Calculated properties

BaBS3 (Pnnm, #58); DD-RSH-CAM with spin-orbit coupling; calculated band gap 4.59 eV